* Re impurity at the Σ9 (114)[11̄0] symmetric tilt grain boundary in body-centered cubic W, areal solute density 1/0.85 nm⁻²: RPBE (remark: the same calculation in r2SCAN missed its lab check) segregation energy at the most stable site, relative to a substitutional site in bulk W (negative = favorable segregation) -0.73 eV